DFT results

tetragonal Pt₅Dy₂Si₂ [P4/mmm]
functional: WC
computed band gap E_g: 0.00 eV

Zr5Al3 [I4/mcm]
functional: r²SCAN
computed band gap E_g: 0.00 eV

orthorhombic NaB₆C [Amm2]
functional: HSE06
computed band gap E_g: 2.40 eV

monoclinic Cu₂SiSe₃ [Cm], Cm order with 50% unlike pairs
functional: v2-sregTM
computed band gap E_g: 0.00 eV

tetragonal InAg₄Ba₂Si₃ [P4̄m2]
functional: mBEEF
computed band gap E_g: 0.00 eV

trigonal TaZrYO₆ [P3̄1c]
functional: HSE06
computed band gap E_g: 5.66 eV

NbCo3NiAg [R3m], at 6 GPa
functional: HSE06
computed band gap E_g: 0.00 eV

triclinic Pb₅SnO₈ [P1̄]
functional: LAK
computed band gap E_g: 2.94 eV

clinocervantite (SbO₂)
functional: GW (G0W0@r²SCAN)
computed band gap E_g: 3.96 eV
experimental value: SbO2 (phase not stated): optical gap 2.95 eV (UV spectroscopy)

SbPSe [P4/nmm]
functional: HSE06
remark: doubtful: it relaxed to a cell whose proportions differ from the given one's by over 8%
computed band gap E_g: 0.00 eV

BaNiPb3 [I4mm]
functional: LDA
computed band gap E_g: 0.00 eV

monoclinic C₄H₄S₂ [P2₁]
functional: r²SCAN0
computed band gap E_g: 3.77 eV